## free pair of neutral rubidium and antimony atoms, state: lowest found, energy reference: free atoms
scalar-relativistic MP2 results
remark: not checked against measurements
interaction energy (0.4 Å apart): 5290.9 eV
interaction energy (0.45 Å apart): 3747.2 eV
interaction energy (0.5 Å apart): 2746.4 eV
interaction energy (0.6 Å apart): 1588.4 eV
interaction energy (0.7 Å apart): 961.6 eV
interaction energy (0.8 Å apart): 583.8 eV

## free pair of neutral potassium and gold atoms, state: lowest found, energy reference: free atoms
scalar-relativistic PBE0 results
remark: not checked against measurements
interaction energy (2.2 Å apart): -0.960 eV
interaction energy (2.4 Å apart): -1.859 eV

## free pair of neutral sulfur and gallium atoms, state: lowest found, energy reference: free atoms
scalar-relativistic ωB97M-V results
remark: not checked against measurements
interaction energy (1.1 Å apart): 45.81 eV
interaction energy (1.2 Å apart): 28.86 eV
interaction energy (1.3 Å apart): 17.26 eV
interaction energy (1.4 Å apart): 9.378 eV
interaction energy (1.5 Å apart): 4.124 eV
interaction energy (1.6 Å apart): 0.723 eV

## free pair of neutral molybdenum and antimony atoms, state: lowest found, energy reference: free atoms
scalar-relativistic LDA results
remark: not checked against measurements
interaction energy (0.35 Å apart): 8379.5 eV
interaction energy (0.4 Å apart): 5745.2 eV
interaction energy (0.45 Å apart): 4117.2 eV
interaction energy (0.5 Å apart): 3057.8 eV
interaction energy (0.6 Å apart): 1755.8 eV
interaction energy (0.7 Å apart): 1016.0 eV

## free pair of neutral scandium and arsenic atoms, state: lowest found, energy reference: free atoms
scalar-relativistic MP2 results
remark: not checked against measurements
interaction energy (0.25 Å apart): 7595.1 eV
interaction energy (0.3 Å apart): 4931.9 eV
interaction energy (0.35 Å apart): 3391.6 eV
interaction energy (0.4 Å apart): 2433.0 eV
interaction energy (0.45 Å apart): 1724.7 eV
interaction energy (0.5 Å apart): 1231.0 eV

## free pair of neutral silicon and vanadium atoms, state: lowest found, energy reference: free atoms
scalar-relativistic Hartree-Fock results
remark: not checked against measurements
interaction energy (1 Å apart): 71.15 eV
interaction energy (1.1 Å apart): 45.82 eV
interaction energy (1.2 Å apart): 30.25 eV
interaction energy (1.3 Å apart): 20.00 eV
interaction energy (1.4 Å apart): 13.44 eV
interaction energy (1.5 Å apart): 9.107 eV

## free pair of neutral manganese and nickel atoms, state: lowest found, energy reference: free atoms
scalar-relativistic CCSD(T) results
remark: not checked against measurements
interaction energy (0.7 Å apart): 321.2 eV
interaction energy (0.8 Å apart): 187.1 eV
interaction energy (0.9 Å apart): 111.2 eV
interaction energy (1 Å apart): 66.26 eV
interaction energy (1.1 Å apart): 39.73 eV
interaction energy (1.2 Å apart): 24.57 eV

## free pair of neutral hydrogen and lead atoms, state: lowest found, energy reference: free atoms
scalar-relativistic ωB97M-V results
remark: not checked against measurements; lacks spin-orbit coupling, which matters here
interaction energy (0.45 Å apart): 199.5 eV
interaction energy (0.5 Å apart): 147.0 eV
interaction energy (0.6 Å apart): 83.61 eV
interaction energy (0.7 Å apart): 49.92 eV
interaction energy (0.8 Å apart): 30.69 eV
interaction energy (0.9 Å apart): 18.71 eV

## free pair of neutral arsenic and iodine atoms, state: lowest found, energy reference: free atoms
scalar-relativistic PBE0 results
remark: not checked against measurements
interaction energy (0.7 Å apart): 855.0 eV
interaction energy (0.8 Å apart): 520.7 eV
interaction energy (0.9 Å apart): 320.6 eV
interaction energy (1 Å apart): 203.5 eV
interaction energy (1.1 Å apart): 133.4 eV
interaction energy (1.2 Å apart): 89.21 eV

## free pair of neutral arsenic and silver atoms, state: lowest found, energy reference: free atoms
scalar-relativistic MP2 results
remark: not checked against measurements
interaction energy (0.8 Å apart): 448.8 eV
interaction energy (0.9 Å apart): 281.8 eV
interaction energy (1 Å apart): 174.4 eV
interaction energy (1.1 Å apart): 107.5 eV
interaction energy (1.2 Å apart): 66.38 eV
interaction energy (1.3 Å apart): 41.14 eV

## free pair of neutral copper and platinum atoms, state: lowest found, energy reference: free atoms
scalar-relativistic MP2 results
remark: not checked against measurements
interaction energy (0.9 Å apart): 267.3 eV

## free pair of neutral lanthanum and platinum atoms, state: lowest found, energy reference: free atoms
scalar-relativistic ωB97M-V results
remark: not checked against measurements
interaction energy (0.9 Å apart): 537.3 eV
interaction energy (1 Å apart): 329.8 eV
interaction energy (1.1 Å apart): 202.7 eV

## free pair of neutral helium and yttrium atoms, state: lowest found, energy reference: free atoms
scalar-relativistic PBE0 results
remark: not checked against measurements
interaction energy (0.07 Å apart): 9326.8 eV
interaction energy (0.1 Å apart): 5461.3 eV
interaction energy (0.125 Å apart): 3792.4 eV
interaction energy (0.15 Å apart): 2750.6 eV
interaction energy (0.2 Å apart): 1591.2 eV
interaction energy (0.25 Å apart): 1020.0 eV

## free pair of neutral hydrogen and magnesium atoms, state: lowest found, energy reference: free atoms
scalar-relativistic MP2 results
remark: not checked against measurements
interaction energy (0.05 Å apart): 2541.4 eV
interaction energy (0.07 Å apart): 1641.3 eV
interaction energy (0.1 Å apart): 997.8 eV
interaction energy (0.125 Å apart): 710.9 eV
interaction energy (0.15 Å apart): 527.1 eV
interaction energy (0.2 Å apart): 312.8 eV

## an isolated pair of neutral F and Br atoms, lowest electronic state found, relative to the separate atoms
scalar-relativistic r²SCAN results
remark: not checked against measurements
interaction energy (1 Å apart): 40.68 eV
interaction energy (1.1 Å apart): 21.80 eV
interaction energy (1.2 Å apart): 10.81 eV
interaction energy (1.3 Å apart): 4.438 eV
interaction energy (1.4 Å apart): 0.787 eV
interaction energy (1.5 Å apart): -1.232 eV

## an isolated pair of neutral Mn atoms, lowest electronic state found, relative to the separate atoms
scalar-relativistic r²SCAN results
remark: not checked against measurements
interaction energy (0.5 Å apart): 1074.1 eV
interaction energy (0.6 Å apart): 536.5 eV
interaction energy (0.7 Å apart): 284.7 eV
interaction energy (0.8 Å apart): 160.0 eV
interaction energy (0.9 Å apart): 92.01 eV
interaction energy (1 Å apart): 52.59 eV

## free pair of neutral nickel and niobium atoms, state: lowest found, energy reference: free atoms
scalar-relativistic PBE0 results
remark: not checked against measurements
interaction energy (0.6 Å apart): 1003.6 eV
interaction energy (0.7 Å apart): 538.6 eV
interaction energy (0.8 Å apart): 300.7 eV
interaction energy (0.9 Å apart): 175.1 eV
interaction energy (1 Å apart): 104.6 eV
interaction energy (1.1 Å apart): 62.61 eV

## free pair of neutral ruthenium and bismuth atoms, state: lowest found, energy reference: free atoms
scalar-relativistic LDA results
remark: not checked against measurements; lacks spin-orbit coupling, which matters here
interaction energy (1.2 Å apart): 129.4 eV
interaction energy (1.3 Å apart): 84.07 eV
interaction energy (1.4 Å apart): 53.73 eV
interaction energy (1.5 Å apart): 33.48 eV
interaction energy (1.6 Å apart): 20.13 eV
interaction energy (1.8 Å apart): 5.361 eV

## an isolated pair of neutral Kr and Pt atoms, lowest electronic state found, relative to the separate atoms
scalar-relativistic CCSD(T) results
remark: not checked against measurements; lacks spin-orbit coupling, which matters here
interaction energy (1.8 Å apart): 4.871 eV
interaction energy (2 Å apart): 1.243 eV
interaction energy (2.2 Å apart): 0.040 eV
interaction energy (2.4 Å apart): -0.214 eV
interaction energy (2.6 Å apart): -0.148 eV

## free pair of neutral argon and arsenic atoms, state: lowest found, energy reference: free atoms
scalar-relativistic LDA results
remark: not checked against measurements
interaction energy (0.2 Å apart): 10995.0 eV
interaction energy (0.25 Å apart): 6728.1 eV
interaction energy (0.3 Å apart): 4352.9 eV
interaction energy (0.35 Å apart): 2971.4 eV
interaction energy (0.4 Å apart): 2126.6 eV
interaction energy (0.45 Å apart): 1566.6 eV

## free pair of neutral germanium and iodine atoms, state: lowest found, energy reference: free atoms
scalar-relativistic CCSD(T) results
remark: not checked against measurements
interaction energy (0.8 Å apart): 501.3 eV
interaction energy (0.9 Å apart): 306.6 eV
interaction energy (1 Å apart): 192.1 eV
interaction energy (1.1 Å apart): 124.1 eV
interaction energy (1.2 Å apart): 82.01 eV
interaction energy (1.3 Å apart): 54.78 eV

## an isolated pair of neutral Sr and Ir atoms, lowest electronic state found, relative to the separate atoms
scalar-relativistic PBE0 results
remark: not checked against measurements
interaction energy (0.8 Å apart): 621.8 eV
interaction energy (0.9 Å apart): 376.8 eV
interaction energy (1 Å apart): 229.8 eV

## an isolated pair of neutral Cl and Zr atoms, lowest electronic state found, relative to the separate atoms
scalar-relativistic LDA results
remark: not checked against measurements
interaction energy (1.2 Å apart): 49.26 eV
interaction energy (1.3 Å apart): 31.13 eV
interaction energy (1.4 Å apart): 18.47 eV
interaction energy (1.5 Å apart): 9.943 eV
interaction energy (1.6 Å apart): 4.150 eV
interaction energy (1.8 Å apart): -2.334 eV

## free pair of neutral krypton and lutetium atoms, state: lowest found, energy reference: free atoms
scalar-relativistic ωB97M-V results
remark: not checked against measurements
interaction energy (0.8 Å apart): 532.2 eV
interaction energy (0.9 Å apart): 333.6 eV
interaction energy (1 Å apart): 214.6 eV
interaction energy (1.1 Å apart): 141.8 eV
interaction energy (1.2 Å apart): 95.63 eV
interaction energy (1.3 Å apart): 65.40 eV